Pd4In3Al (P4/mmm) / r²SCAN+SOC (remark: doubtful) / average DOS within approximately ±0.4 eV of the Fermi level: 0.291 states/eV per atom
AlInNi$_{2}$Pd$_{2}$Ti$_{2}$ (P-4m2, #115), Fe$_\text{Pd}$, 1 in 8 / r2SCAN / average DOS within approximately ±0.4 eV of the Fermi level: 0.720 states/eV per atom
AlCrHfC (P-6m2, #187) / r²SCAN+rVV10 / average DOS within approximately ±0.4 eV of the Fermi level: 0.357 states/eV per atom / DOS spin polarization near E$_{F}$: 12.74 % / max. atomic spin moment m$_{s}$: 2.188 Bohr magnetons
Ti$_{2}$HfC$_{2}$N (P3m1, #156), N$_\text{C}^{0}$ (next to 6 Ti), 54-atom cell / PBEsol / average DOS within approximately ±0.4 eV of the Fermi level: 0.236 states/eV per atom
Ag4GeSb3Te8 (R-3m), neutral Ag vacancy (site 1 of 2), 32-atom cell / r2SCAN / average DOS within approximately ±0.4 eV of the Fermi level: 0.316 states/eV per atom
Sn$_{3}$WS$_{5}$Se$_{3}$ (Cm, #8), Bi$_\text{S}$ (site 1 of 3), 1 in 10 / r²SCAN+SOC / average DOS within approximately ±0.4 eV of the Fermi level: 0.234 states/eV per atom
BiSnPt$_{2}$ (P-6m2, #187), N$_\text{i}^{0}$, 32-atom cell / r2SCAN / average DOS within approximately ±0.4 eV of the Fermi level: 0.389 states/eV per atom
TaWMo4P6 (P1), neutral Mo vacancy (site 4 of 4), 36-atom cell / r²SCAN+D3(BJ) / average DOS within approximately ±0.4 eV of the Fermi level: 0.378 states/eV per atom
CuAg$_{2}$Co (P3m1, #156), Cd$_\text{Cu}$ (next to 3 Ag, 3 Co and 6 Cu), 16.7% Cd / WC / average DOS within approximately ±0.4 eV of the Fermi level: 0.623 states/eV per atom / DOS spin polarization near E$_{F}$: -52.68 % / total magnetization of the cell: 10.27 Bohr magnetons / max. atomic spin moment m$_{s}$: 1.764 Bohr magnetons
Bi$_{2}$ZnPd$_{9}$ (P4/mmm, #123), Zn$_\text{Bi}^{0}$, 24-atom cell / r²SCAN+SOC / average DOS within approximately ±0.4 eV of the Fermi level: 0.659 states/eV per atom
CoVAs (Pnma, #62) / LDA / average DOS within approximately ±0.4 eV of the Fermi level: 1.024 states/eV per atom / DOS spin polarization near E$_{F}$: 10.26 % / max. atomic spin moment m$_{s}$: 0.336 Bohr magnetons
RhLaP (I4$_{1}$md, #109), Y$_\text{La}$, 1 in 10 / r2SCAN / average DOS within approximately ±0.4 eV of the Fermi level: 0.531 states/eV per atom
HfRh2Al5 (I4/mmm) / PBEsol / average DOS within approximately ±0.4 eV of the Fermi level: 0.385 states/eV per atom
Sc3HfCu2 (P4/mmm), neutral Sc-on-Hf antisite, 24-atom cell / PBEsol / average DOS within approximately ±0.4 eV of the Fermi level: 1.024 states/eV per atom
EuRbO$_{2}$ (R-3m, #166), Eu$_\text{i}^{0}$, 28-atom cell / HSE06 / average DOS within approximately ±0.4 eV of the Fermi level: 0.263 states/eV per atom / DOS spin polarization near E$_{F}$: 100 % / total magnetization of the cell: 51 Bohr magnetons / max. atomic spin moment m$_{s}$: 6.668 Bohr magnetons
W (Pm-3n, #223), Ta$_\text{W}$ (12-fold site), 1 in 32 / PBEsol / average DOS within approximately ±0.4 eV of the Fermi level: 0.434 states/eV per atom